## reaction Al(C2H5)(Cp)* → Al(Cp)* + C2H5* on Al-terminated Ni2Al3(10-11)
rev-vdW-DF2 results
remark: the barrier may be far too high, as the path may not begin at the reactant's lowest pose
Al–C distance in the transition state, breaking bond: 3.54 Å
abs(ν<sub>imag</sub>) at the TS, rigid slab: 74 cm⁻¹
zero-point energy contribution to the forward activation barrier: -0.06 eV

## the reaction Al(CH2CHCH2)(C2H5)2* → Al(CH2CHCH2)(C2H5)* + C2H5* on Al-terminated NiAl(100)
rev-vdW-DF2 results
Al–C distance in the transition state, breaking bond: 3.55 Å
abs(ν<sub>imag</sub>) at the TS, rigid slab: 124 cm⁻¹
zero-point energy contribution to the forward activation barrier: -0.05 eV

## the reaction AlH(CH3)2* → AlH(CH3)* + CH3* on Al/Co-terminated CoAl(110) precovered with 6.6 CO per nm², 0.91 nm² cell
rev-vdW-DF2 results
remark: the layer rearranges into a higher form than its reference, and a lower one may exist
Al–C distance in the transition state, breaking bond: 2.85 Å
abs(ν<sub>imag</sub>) at the TS, rigid slab: 38 cm⁻¹
total net Bader charge of the adsorbed species in the TS geometry: 0.07 e
zero-point energy contribution to the forward activation barrier: -0.01 eV

## the reaction Al(Cp)* → Al* + (Cp)* on Al-terminated D023-ZrAl3(110)
rev-vdW-DF2 results
Al–C distance in the transition state, breaking bond: 2.47 Å
abs(ν<sub>imag</sub>) at the TS, rigid slab: 69 cm⁻¹
total net Bader charge of the adsorbed species in the TS geometry: -0.56 e
zero-point energy contribution to the forward activation barrier: -0.05 eV